compound; case; theory; remark; result
bare zinc-blende ZnS(110); "surface S atom (bonded to 3 Zn, and to Hf of the adsorbate; 0.1 Å below the adsorbate-free surface's top heavy atom; one of 2 alike) beside intact adsorbed HfCl4, adsorbed at an areal density of 0.82/nm²"; HSE06 ΔSCF on r2SCAN+rVV10 geometries; its lab check passed, but had no case like this; "S 2p3/2 binding energy (referenced to the vacuum level of the adsorbate-free surface, calibrated to one measured line) 167.15 eV; binding energy offset of the sulfur 2p3/2 photoemission peak from the substrate's own peak 0.09 eV"
bare W(110); S atom (bonded to H and C, and to 2 W of the surface) of intact adsorbed BuSH, coverage 0.88 per nm²; RPBE ΔSCF on r2SCAN+rVV10 geometries; "its lab check passed, but had no case like this; at best metastable, as a reacted form is lower"; S 2p3/2 core-level binding energy (CLBE, Fermi-level reference, aligned to one measured peak) 164.06 eV
HfO2(-111) (monoclinic, clean surface); "S atom (in CH3S; bonded to C, and to 2 Hf of the surface; accepting an H bond from O) of reacted MeSH (split into CH3S (on Hf) and H (on O)), adsorbed at an areal density of 0.76/nm²"; PBEsol ΔSCF on r2SCAN+rVV10 geometries; "its lab check passed, but had no case like this; other products may be lower"; S 2p3/2 binding energy (referenced to the vacuum level of the adsorbate-free surface, calibrated to one measured line) 166.92 eV
(111) face of TiN with NH filling all positions of the missing next nitrogen layer; "S atom (in F4S, which has no bond to the surface; bonded to 4 F) of reacted SF6 (split into F4S (with no bond to the surface) and 2 × F (on Ti)), adsorbed at an areal density of 1.08/nm²"; r2SCAN ΔSCF on r2SCAN+rVV10 geometries; "its lab check passed, but had no case like this; an idealized termination; other products may be lower; a charge-transfer final state, so the main line may lie higher"; S 2p3/2 core-level binding energy (CLBE, Fermi-level reference, aligned to one measured peak) 168.45 eV
clean 4H-SiC(11-20) surface; "S atom (in SH; bonded to H, and to Si of the surface) of reacted H2S (split into SH (on Si) and H (on C)), adsorbed at an areal density of 0.93/nm²"; PBEsol ΔSCF on r2SCAN+rVV10 geometries; "its lab check passed, but had no case like this; other products may be lower"; S 2p3/2 binding energy (referenced to the vacuum level of the adsorbate-free surface, calibrated to one measured line) 167.17 eV
(101) surface of α-cristobalite SiO2 with a single-silanol density of 4.9 nm⁻²; "S atom (in CoHS; bonded to H and Co; accepting an H bond from O) of the adsorbed product of the step O-Co(C5H5)* + H2S → O-Co(SH)* + CpH (earlier: CoCp2 binds at O-H and loses Cp as CpH), adsorbed at an areal density of 0.61/nm²"; HSE06 ΔSCF on r2SCAN+rVV10 geometries; "its lab check passed, but had no case like this; the product may have lower forms"; S 2p3/2 binding energy (referenced to the vacuum level of the adsorbate-free surface, calibrated to one measured line) 167.89 eV
GaN(10-10) (clean surface); "S atom (in F3S; bonded to 3 F, and to N of the surface) of reacted SF6 (split into F3S (on N), F (on N) and 2 × F (on Ga)), adsorbed at an areal density of 1.01/nm²"; HSE06 ΔSCF on r2SCAN+rVV10 geometries; "its lab check passed, but had no case like this; other products may be lower; less sure, as electrons probably drifted into a level that the hole pulls down"; S 2p3/2 binding energy (referenced to the vacuum level of the adsorbate-free surface, calibrated to one measured line) 173.64 eV
uncovered (0001) face of cobalt; S atom (bonded to 3 Co of the surface) of reacted SOCl2 (split into S (on Co), O (on Co) and 2 × Cl (on Co)), adsorbed at an areal density of 1.19/nm²; RPBE ΔSCF on r2SCAN+rVV10 geometries; other products may be lower; S 2p3/2 core-level binding energy (CLBE, Fermi-level reference, aligned to one measured peak) 160.95 eV
non-crystalline Al2O3 layer over a non-crystalline InGaZnO4 underlayer; "added S atom (bonded to 2 Al at 2.21 to 2.43 Å and 2 In at 2.46 to 2.47 Å; 0.3 Å into the amorphous Al2O3 from the interface) at an O vacancy with added S (charge 0; 0.3 Å into the amorphous Al2O3 from the interface) in a stack"; HSE06 ΔSCF; "atoms' shifts narrowly missed their lab check; one small model of the interface; includes a wider rearrangement of the stack"; core-level S 2p3/2 binding energy (on a scale that puts the mean O 1s line of the amorphous Al2O3 at 531 eV, calibrated to one measured line of each element) 162.03 eV